| compound | case | functional | remark | interaction energy (0.6 Å apart) [eV] | interaction energy (0.7 Å apart) [eV] | interaction energy (0.8 Å apart) [eV] | interaction energy (0.9 Å apart) [eV] | interaction energy (1 Å apart) [eV] | interaction energy (1.1 Å apart) [eV] |
|---|---|---|---|---|---|---|---|---|---|
| an isolated pair of neutral Ar and Ru atoms | lowest electronic state found, relative to the separate atoms | scalar-relativistic Hartree-Fock | not checked against measurements | 827.9 | 505.0 | 308.5 | 188.3 | 119.2 | 78.51 |